DFT results

r²SCAN gives Mo substituting for Ir at the Σ5 (310)[001] symmetric tilt grain boundary in CsCl-type IrAl (most stable site, one solute atom per 0.85 nm²) a shortest Mo-Al distance from the solute of 2.68 Å, a shortest Mo-Ir distance from the solute of 2.95 Å, a Hirshfeld magnetic moment of the Mo solute of 0.50 μB and a Voronoi volume of the Mo solute of 16.0 Å³.